r2SCAN run on a-InGaZnO4 (cooling rate 3 K/ps), O atom (bonded to 1 Ga and 3 Zn; 3.75 Å from the defect) at an O vacancy (charge +2; the missing O was bonded to 1 In, 1 Ga and 2 Zn; nearest metals Zn at 2.1 Å, In at 2.2 Å, Zn at 2.3 Å, Ga at 2.6 Å and Ga at 3.6 Å) (remark: not checked against measurements; a learned potential made the glass; includes a lasting rearrangement of the glass; without the cell's charged background, about 0.2 eV higher per unit of positive charge; with the core hole its sign may differ) finished: initial-state O 1s binding energy relative to the average for oxygen in the defect-free film = -0.05 eV, initial-state ΔBE(O 1s) vs. the same atom without the defect = -0.06 eV